First-principles data

crystal; case; theory; remark; result
Si(100)-(2×1), with one H on each dimer atom; "Cl atom (in Cl3Ga; bonded to Ga, and to Si of the surface) of reacted GaCl3 (inserted into a surface Si-Si bond), coverage 0.85 per nm²"; r2SCAN+rVV10; other products may be lower; "bond distance R(Cl–Ga) 2.56 Å; distance from adsorbate Cl to the bonded surface Si atom 2.13 Å; perpendicular height above the outermost heavy atom of the adsorbate-free substrate 2.0 Å"
clean amorphous InGaZnO₄; Cl atom (bonded to Ga, and to In of the surface) of intact adsorbed GaCl3, areal coverage of 0.86 per square nanometer; r2SCAN+rVV10; "one small patch, and a learned potential made the glass; partly dissociated, with a bond stretched by over 18%"; "bond distance R(Cl–Ga) 2.34 Å; distance from adsorbate Cl to the bonded surface In atom 2.61 Å; perpendicular height above the outermost heavy atom of the adsorbate-free substrate 0.8 Å"
a-SiO₂ (4.1 OH/nm²); "Cl atom (bonded to Ga; one of 3 alike) of intact adsorbed GaCl3, areal coverage of 0.69 per square nanometer"; r2SCAN+rVV10; "one small patch, and a learned potential made the glass; the surface is metastable, as it has a lower form"; "bond distance R(Cl–Ga) 2.13 Å; perpendicular height above the outermost heavy atom of the adsorbate-free substrate 1.9 Å"
Ru(0001) (clean surface); "Cl atom (in ClGa; bonded to Ga) of reacted GaCl3 (split into ClGa (on Ru) and 2 × Cl (on Ru)), areal coverage of 0.99 per square nanometer"; r2SCAN+rVV10; other products may be lower; "bond distance R(Cl–Ga) 2.12 Å; perpendicular height above the outermost heavy atom of the adsorbate-free substrate 4.1 Å"
clean RuAl(110); "Cl atom (in ClGa; bonded to Ga) of reacted GaCl3 (split into ClGa (on Ru) and 2 × Cl (on Al and Ru)), areal coverage of 1.00 per square nanometer"; r2SCAN+rVV10; other products may be lower; "bond distance R(Cl–Ga) 2.13 Å; perpendicular height above the outermost heavy atom of the adsorbate-free substrate 4.1 Å"